Relaxed structures from a DFT study of N on O's site next to Sr on Hf's site in HfO2 (Pca21); at a 3-fold site of O

They can include metastable forms, forms that only their symmetry keeps from distorting, and reference structures, such as a clean host or a free molecule. Many lattices were held, and may come from another functional. Learned potentials proposed many of the starting structures, and made any amorphous part.

A supercell with the defect (31 Hf, 1 N, 63 O and 1 Sr atoms, charge +2, net moment 1 μB), relaxed in r2SCAN:
96
Lattice="10.4922 0 0 0 5.0301 10.1176 5.2461 -10.0602 0" pbc="T T T"
Hf 10.651 -8.853 0.013
Hf 13.26 -6.199 0.022
Hf 5.348 -3.861 0.013
O 6.534 -5.413 1.224
O 11.831 -5.198 1.229
O 9.196 -4.797 1.216
O 1.467 -0.158 1.204
O 9.255 0.122 1.218
O 3.993 -4.867 1.289
O 6.68 -0.256 1.3
O 4.053 0.179 1.267
O 8.565 -7.206 1.739
O 3.374 -2.204 1.746
O 13.786 -7.22 1.845
O 5.991 -2.928 1.837
O 5.897 -7.985 1.851
O 11.177 -7.937 1.881
O 11.139 -2.832 1.856
O 8.619 -2.217 2.296
Hf 7.571 -4.171 2.4
Hf 10.532 -0.992 2.379
Hf 10.322 -6.191 2.544
Hf 12.927 -3.877 2.542
Hf 5.086 -1.206 2.516
Hf 2.512 1.203 2.517
Hf 4.997 -6.271 2.56
Hf 7.675 1.156 2.556
N 8.749 -2.351 3.63
O 11.795 -5.362 3.717
O 8.923 -5.03 3.683
O 6.378 -5.135 3.797
O 3.8 -4.847 3.817
O 1.242 -0.2 3.779
O 6.475 -0.213 3.829
O 9.194 0.149 3.789
O 3.862 0.18 3.789
O 7.57 -2.773 4.181
O 12.533 -2.749 4.214
O 7.154 -7.886 4.303
O 9.79 -7.213 4.348
O 4.683 -2.173 4.333
O 15.013 -7.177 4.403
O 7.221 2.057 4.433
Sr 10.52 -3.679 5.037
Hf 10.692 1.21 5.049
Hf 8.012 -6.228 5.099
Hf 13.186 -6.19 5.081
Hf 5.254 -3.934 5.122
Hf 2.855 -1.174 5.06
Hf 5.382 1.201 5.084
Hf 7.975 -0.863 5.223
O 6.555 -5.233 6.302
O 14.465 -4.855 6.335
O 11.889 -0.202 6.288
O 4.043 0.181 6.35
O 9.234 0.308 6.331
O 11.883 -5.238 6.387
O 9.095 -4.919 6.381
O 6.61 -0.111 6.419
O 6.045 -2.791 6.741
O 8.693 -2.174 6.659
O 3.402 -2.207 6.832
O 0.691 2.153 6.89
O 5.939 2.206 6.894
O 3.331 2.798 6.857
O 8.544 2.932 7.009
O 11.266 -2.775 7.144
Hf 10.297 -6.152 7.548
Hf 7.692 -3.876 7.531
Hf 15.568 -6.215 7.614
Hf 12.903 -3.833 7.59
Hf 5.074 -1.174 7.613
Hf 10.336 -1.114 7.612
Hf 2.454 1.149 7.591
Hf 7.66 1.28 7.689
O 6.49 -5.201 8.822
O 14.366 -4.782 8.825
O 9.095 0.221 8.839
O 11.708 -5.221 8.873
O 9.11 -4.789 8.864
O 11.728 -0.197 8.852
O 6.447 -0.141 8.877
O 3.827 0.191 8.869
O 7.133 -2.822 9.309
O 4.539 -2.147 9.404
O 9.782 -2.137 9.402
O 1.899 2.181 9.395
O 4.563 2.867 9.367
O 12.46 -2.921 9.537
O 7.186 2.17 9.542
O 9.764 2.923 9.528
Hf 7.982 3.985 9.999
Hf 5.425 -3.821 10.071
Hf 8.043 -1.183 10.053
Hf 10.666 1.185 10.107
Hf 2.86 3.848 10.076

A supercell with the defect (31 Hf, 1 N, 63 O and 1 Sr atoms, charge +2, net moment 1 μB), relaxed in HSE06:
96
Lattice="10.4922 0 0 0 5.0301 10.1176 5.2461 -10.0602 0" pbc="T T T"
Hf 10.647 -8.848 0.023
Hf 13.258 -6.202 0.027
Hf 5.345 -3.859 0.018
O 6.543 -5.406 1.227
O 11.839 -5.189 1.229
O 9.201 -4.803 1.221
O 1.478 -0.15 1.21
O 9.274 0.102 1.215
O 4 -4.877 1.292
O 6.696 -0.244 1.307
O 4.065 0.168 1.273
O 8.576 -7.217 1.724
O 3.391 -2.217 1.733
O 5.906 -7.974 1.834
O 13.797 -7.233 1.832
O 6.011 -2.917 1.822
O 11.158 -2.815 1.821
O 11.186 -7.927 1.872
O 8.654 -2.238 2.328
Hf 7.57 -4.175 2.408
Hf 10.547 -0.99 2.384
Hf 12.926 -3.873 2.545
Hf 5.091 -1.21 2.522
Hf 2.514 1.21 2.524
Hf 4.996 -6.274 2.563
Hf 10.321 -6.195 2.552
Hf 7.676 1.161 2.568
N 8.762 -2.354 3.646
O 11.787 -5.354 3.718
O 8.912 -5.043 3.687
O 6.36 -5.114 3.793
O 3.785 -4.851 3.825
O 1.236 -0.174 3.779
O 6.47 -0.209 3.84
O 9.186 0.149 3.792
O 3.854 0.171 3.792
O 7.596 -2.765 4.176
O 12.504 -2.719 4.185
O 7.141 -7.866 4.286
O 9.781 -7.227 4.334
O 4.671 -2.188 4.317
O 15.003 -7.183 4.388
O 7.207 2.068 4.421
Sr 10.523 -3.694 5.05
Hf 8.012 -6.234 5.11
Hf 13.181 -6.192 5.086
Hf 5.241 -3.935 5.134
Hf 2.854 -1.176 5.063
Hf 5.381 1.204 5.093
Hf 10.69 1.217 5.052
Hf 7.98 -0.864 5.235
O 6.556 -5.227 6.302
O 14.465 -4.867 6.341
O 11.904 -0.186 6.287
O 9.251 0.292 6.33
O 11.89 -5.236 6.399
O 9.095 -4.93 6.393
O 6.624 -0.102 6.425
O 4.055 0.167 6.352
O 6.05 -2.785 6.729
O 8.694 -2.178 6.662
O 3.414 -2.224 6.81
O 3.343 2.782 6.84
O 0.7 2.166 6.874
O 5.945 2.215 6.884
O 8.554 2.914 6.986
O 11.283 -2.757 7.121
Hf 7.687 -3.877 7.535
Hf 10.296 -6.158 7.558
Hf 15.563 -6.222 7.619
Hf 12.899 -3.825 7.596
Hf 5.076 -1.179 7.615
Hf 10.336 -1.12 7.616
Hf 2.453 1.151 7.595
Hf 7.658 1.286 7.698
O 6.474 -5.189 8.824
O 14.35 -4.792 8.827
O 9.081 0.21 8.841
O 11.697 -5.21 8.882
O 9.096 -4.801 8.872
O 11.715 -0.186 8.852
O 6.432 -0.131 8.881
O 3.815 0.18 8.872
O 7.122 -2.812 9.298
O 4.527 -2.16 9.387
O 9.773 -2.148 9.389
O 1.888 2.193 9.377
O 4.549 2.854 9.356
O 12.445 -2.908 9.524
O 7.17 2.187 9.521
O 9.745 2.907 9.506
Hf 7.978 3.99 9.998
Hf 5.423 -3.817 10.073
Hf 8.042 -1.188 10.055
Hf 10.666 1.188 10.109
Hf 2.86 3.841 10.086

A supercell with the defect (31 Hf, 1 N, 63 O and 1 Sr atoms, charge +2, net moment 1 μB), relaxed in PBEsol:
96
Lattice="10.4922 0 0 0 5.0301 10.1176 5.2461 -10.0602 0" pbc="T T T"
Hf 10.654 -8.853 0.011
Hf 13.264 -6.199 0.019
Hf 5.352 -3.862 0.013
O 6.532 -5.419 1.225
O 11.832 -5.2 1.231
O 9.199 -4.795 1.219
O 1.475 -0.156 1.202
O 9.254 0.106 1.221
O 3.995 -4.869 1.293
O 6.685 -0.262 1.301
O 4.057 0.178 1.27
O 8.568 -7.201 1.738
O 3.383 -2.208 1.738
O 13.789 -7.225 1.839
O 6.001 -2.929 1.835
O 11.146 -2.832 1.84
O 5.897 -7.994 1.852
O 11.182 -7.941 1.881
Hf 7.571 -4.178 2.405
O 8.644 -2.234 2.373
Hf 10.545 -0.994 2.38
Hf 10.323 -6.189 2.54
Hf 12.928 -3.88 2.536
Hf 5.087 -1.207 2.514
Hf 2.518 1.203 2.513
Hf 4.997 -6.275 2.556
Hf 7.679 1.149 2.553
O 11.799 -5.364 3.72
O 8.933 -5.023 3.69
N 8.699 -2.353 3.714
O 6.384 -5.156 3.801
O 3.805 -4.845 3.82
O 1.255 -0.196 3.78
O 6.481 -0.218 3.829
O 9.212 0.143 3.789
O 3.869 0.181 3.79
O 7.511 -2.806 4.207
O 12.522 -2.743 4.199
O 7.161 -7.889 4.301
O 9.794 -7.211 4.343
O 4.675 -2.173 4.332
O 15.013 -7.177 4.401
O 7.23 2.048 4.432
Sr 10.529 -3.687 5.04
Hf 10.7 1.21 5.042
Hf 8.017 -6.227 5.096
Hf 13.191 -6.19 5.079
Hf 5.264 -3.934 5.12
Hf 2.858 -1.174 5.055
Hf 5.386 1.197 5.079
Hf 7.988 -0.85 5.225
O 6.56 -5.232 6.306
O 14.469 -4.854 6.335
O 11.886 -0.203 6.289
O 9.234 0.323 6.338
O 11.886 -5.235 6.388
O 9.097 -4.913 6.384
O 6.601 -0.114 6.426
O 4.04 0.185 6.351
O 8.687 -2.167 6.664
O 6.031 -2.802 6.757
O 3.398 -2.202 6.829
O 0.695 2.154 6.883
O 5.942 2.208 6.884
O 3.335 2.801 6.854
O 8.543 2.939 7.01
O 11.265 -2.773 7.14
Hf 10.297 -6.151 7.544
Hf 7.689 -3.874 7.532
Hf 15.571 -6.214 7.611
Hf 12.904 -3.83 7.587
Hf 5.072 -1.172 7.611
Hf 10.334 -1.11 7.609
Hf 2.454 1.148 7.584
Hf 7.656 1.282 7.686
O 6.493 -5.203 8.827
O 14.371 -4.776 8.825
O 9.097 0.223 8.843
O 11.707 -5.218 8.871
O 9.112 -4.788 8.868
O 11.731 -0.199 8.854
O 6.449 -0.141 8.883
O 3.828 0.193 8.873
O 7.135 -2.825 9.315
O 4.541 -2.144 9.405
O 9.785 -2.135 9.4
O 1.901 2.18 9.386
O 4.568 2.867 9.36
O 12.462 -2.924 9.533
O 7.184 2.171 9.538
O 9.763 2.924 9.521
Hf 7.984 3.99 9.987
Hf 5.428 -3.822 10.069
Hf 8.046 -1.179 10.051
Hf 10.67 1.185 10.1
Hf 2.865 3.846 10.071

A supercell with the defect (31 Hf, 1 N, 63 O and 1 Sr atoms, charge +2, net moment 1 μB), relaxed in RPBE:
96
Lattice="10.4922 0 0 0 5.0301 10.1176 5.2461 -10.0602 0" pbc="T T T"
Hf 13.263 -6.197 0.014
Hf 5.352 -3.862 0.007
O 6.519 -5.434 1.216
O 11.821 -5.212 1.226
O 9.192 -4.787 1.207
O 1.462 -0.169 1.188
O 9.232 0.135 1.215
O 3.983 -4.854 1.283
O 6.669 -0.28 1.285
O 4.042 0.193 1.255
O 8.549 -7.187 1.762
O 3.353 -2.184 1.763
O 5.879 -8.015 1.881
O 11.165 -7.959 1.899
O 13.768 -7.204 1.864
O 5.968 -2.95 1.86
O 11.115 -2.858 1.899
O 8.591 -2.207 2.329
Hf 7.57 -4.179 2.389
Hf 10.528 -0.996 2.366
Hf 10.327 -6.187 2.535
Hf 12.929 -3.878 2.537
Hf 5.083 -1.204 2.505
Hf 7.678 1.146 2.541
Hf 2.515 1.197 2.507
Hf 4.995 -6.275 2.554
O 11.806 -5.371 3.716
O 8.946 -5.006 3.677
N 8.699 -2.35 3.675
O 6.403 -5.178 3.796
O 3.823 -4.84 3.805
O 1.258 -0.241 3.776
O 6.487 -0.223 3.813
O 9.221 0.148 3.781
O 3.878 0.193 3.78
O 7.517 -2.808 4.214
O 12.566 -2.791 4.255
O 1.937 2.14 4.329
O 9.812 -7.189 4.371
O 15.032 -7.163 4.429
O 4.698 -2.149 4.356
O 7.252 2.032 4.457
Sr 10.523 -3.653 5.014
Hf 10.7 1.203 5.038
Hf 8.019 -6.221 5.083
Hf 13.19 -6.187 5.074
Hf 5.273 -3.931 5.102
Hf 2.86 -1.175 5.052
Hf 5.386 1.198 5.071
Hf 7.981 -0.848 5.214
O 6.555 -5.241 6.296
O 14.463 -4.834 6.321
O 11.868 -0.225 6.283
O 4.026 0.204 6.342
O 9.217 0.341 6.332
O 11.87 -5.236 6.361
O 9.099 -4.893 6.354
O 6.589 -0.126 6.414
O 8.686 -2.158 6.663
O 6.025 -2.808 6.766
O 3.377 -2.177 6.863
O 11.167 2.133 6.911
O 5.927 2.194 6.908
O 3.31 2.83 6.886
O 8.523 2.97 7.055
O 11.234 -2.805 7.165
Hf 10.299 -6.14 7.527
Hf 7.697 -3.87 7.522
Hf 15.579 -6.207 7.605
Hf 12.905 -3.837 7.576
Hf 5.071 -1.17 7.608
Hf 10.338 -1.11 7.605
Hf 2.454 1.148 7.58
Hf 7.659 1.281 7.682
O 6.513 -5.216 8.816
O 9.129 -4.771 8.848
O 14.391 -4.761 8.814
O 11.746 -0.212 8.849
O 9.115 0.238 8.834
O 11.722 -5.234 8.852
O 6.466 -0.152 8.872
O 3.841 0.208 8.863
O 7.152 -2.839 9.328
O 4.561 -2.124 9.431
O 9.801 -2.118 9.426
O 1.919 2.161 9.417
O 4.591 2.888 9.382
O 12.484 -2.943 9.553
O 7.215 2.142 9.582
O 9.796 2.951 9.562
Hf 8.047 -1.177 10.046
Hf 7.991 3.982 9.982
Hf 5.429 -3.824 10.063
Hf 10.66 -3.827 10.116
Hf 10.669 1.184 10.1
Hf 2.867 3.851 10.058
